{"formula": "CuY2As2", "sg": "P6_3/mmc, #194", "xc": "AM05", "density of electronic states g(E) within roughly 0.4 eV on either side of the Fermi level [states/eV per atom]": 0.317}
{"formula": "Sc2IrPt", "sg": "Cmmm", "case": "neutral Pt vacancy, 32-atom cell", "xc": "PBEsol", "density of electronic states g(E) within roughly 0.4 eV on either side of the Fermi level [states/eV per atom]": 0.488}
{"formula": "InNi6Sb", "sg": "P4/mmm, #123", "xc": "r2SCAN+rVV10", "density of electronic states g(E) within roughly 0.4 eV on either side of the Fermi level [states/eV per atom]": 0.780}
{"formula": "CoCrGe", "sg": "P6_3/mmc, #194", "xc": "HSEsol", "density of electronic states g(E) within roughly 0.4 eV on either side of the Fermi level [states/eV per atom]": 0.391, "spin polarization near the Fermi level [%]": 15.22, "maximum local spin moment [μ_B]": 3.129}
{"formula": "IrTa8", "sg": "I4/mmm, #139", "case": "neutral Ir-on-Ta antisite defect (14-fold site), 27-atom supercell", "xc": "r2SCAN", "density of electronic states g(E) within roughly 0.4 eV on either side of the Fermi level [states/eV per atom]": 0.807}
{"formula": "WB2", "sg": "C2/m, #12", "xc": "r2SCAN", "density of electronic states g(E) within roughly 0.4 eV on either side of the Fermi level [states/eV per atom]": 0.267}
{"formula": "Pt4RhCuTi6", "sg": "I4/mmm, #139", "xc": "HSE06", "density of electronic states g(E) within roughly 0.4 eV on either side of the Fermi level [states/eV per atom]": 0.771, "ΔE_mix vs. P4/mmm Ti3RhPt2 and P4/mmm Ti3CuPt2 [meV atom⁻¹]": -2.620}
{"formula": "PtTe5", "sg": "Cmmm", "case": "Au substituting for Pt, 1 in 6", "xc": "r2SCAN+SOC", "density of electronic states g(E) within roughly 0.4 eV on either side of the Fermi level [states/eV per atom]": 0.313}
{"formula": "1T-PtSe2", "sg": "P-3m1, #164", "case": "neutral O interstitial, 27-atom supercell", "xc": "rVV10", "density of electronic states g(E) within roughly 0.4 eV on either side of the Fermi level [states/eV per atom]": 0.265}
{"formula": "Ni2SrSi2N", "sg": "I4/mmm, #139", "xc": "optB86b-vdW", "density of electronic states g(E) within roughly 0.4 eV on either side of the Fermi level [states/eV per atom]": 0.354}
{"formula": "Ni2TaMg", "sg": "P4/mmm, #123", "xc": "HSE06", "density of electronic states g(E) within roughly 0.4 eV on either side of the Fermi level [states/eV per atom]": 0.352}
{"formula": "Nb5C4N", "sg": "R-3m, #166", "case": "O at the N position, sublattice concentration 1/4", "xc": "HSE06", "density of electronic states g(E) within roughly 0.4 eV on either side of the Fermi level [states/eV per atom]": 0.297}
{"formula": "Al2NiO4", "sg": "I4_1/amd, #141", "case": "Pd at the Al position, sublattice concentration 1/8", "xc": "PBEsol", "density of electronic states g(E) within roughly 0.4 eV on either side of the Fermi level [states/eV per atom]": 0.412, "spin polarization near the Fermi level [%]": -93.94, "total spin magnetic moment of the cell [μ_B]": 7, "maximum local spin moment [μ_B]": 1.479}
{"formula": "L12 Ni3V", "xc": "PBEsol", "density of electronic states g(E) within roughly 0.4 eV on either side of the Fermi level [states/eV per atom]": 1.176, "spin polarization near the Fermi level [%]": 52.55, "maximum local spin moment [μ_B]": 0.846}
{"formula": "Pd4Nb4SiGe3", "sg": "Pm, #6", "xc": "r2SCAN", "density of electronic states g(E) within roughly 0.4 eV on either side of the Fermi level [states/eV per atom]": 0.540, "ΔE_mix vs. Pnma NbPdSi and Pnma NbPdGe [meV atom⁻¹]": -0.846}
{"formula": "Y5S6", "sg": "C2/m, #12", "xc": "HSE06", "density of electronic states g(E) within roughly 0.4 eV on either side of the Fermi level [states/eV per atom]": 0.313}